Simulation summary

Crystal  Symmetry  Case  Method  Result
Ag$_{4}$Cu$_{3}$  C2/m, monoclinic  -  MACE-MPA-0 (machine-learned potential)  volume per atom 16 Å³/atom
hexagonal gadox(11-20)  -  5.7 Å film  r2SCAN meta-GGA  electron affinity 2.0 eV